Computed values

Compound & Space group & Method & Mean atomic volume [Å^3/atom] \\
\hline
Sr5Al5Sn & P-6m2 & r2SCAN & 29 \\
Y$_{2}$CoIrZn intermetallic & Imm2 & r2SCAN & 19 \\
ZrCo$_{4}$Zn$_{8}$ intermetallic & I4/mmm & r2SCAN & 14 \\
C6H28As4N2O20Zn4 & P-1 & r2SCAN+rVV10 & 9 \\
CaY$_{2}$CBi & P4/mmm & r2SCAN & 24 \\
Eu2CuN2 & I4/mmm & r2SCAN & 16 \\
C$_{24}$H$_{28}$Ni$_{2}$ & P$\bar{1}$ & r2SCAN+rVV10 & 9 \\
calcium zinc silicide (Ca$_{2}$ZnSi) & Amm2 & r2SCAN & 25 \\